diamond(100)-(2×1), with one H on each dimer atom, after replacing 1.0 H per nm² by Cl (1.01 nm² cell) was studied in r2SCAN+rVV10 (remark: this method missed its lab check on level shifts), where its change in vacuum level on surface modification, aligned to the potential in the slab interior equals 0.41 eV.